With AM05, we obtain for BaMn2Sb2O (P4/mmm) (on the lattice of BaMn2As2O) a density of states within about 0.4 eV of the Fermi level of 0.698 states/eV per atom and a largest spin moment on one atom of 2.875 μB. Calculations on MgCdZn2S4 (P-42m) with HSE06 (remark: without LO-TO splitting) yield a top optical phonon of 352 cm-1.